According to r²SCAN, a Mn substitutional on Te (MnTe) in α-TeO2 (P4_12_12) has a r_min(Mn–O), charge state q = +3 of 1.56 Å, a Mn displacement from the ideal lattice site, charge state +3 of 0.56 Å, a r_min(Mn–O), charge state q = +2 of 1.57 Å, a Mn displacement from the ideal lattice site, charge state +2 of 0.44 Å, a r_min(Mn–O), charge state q = 0 of 1.71 Å and a Mn displacement from the ideal lattice site, charge state 0 of 0.33 Å.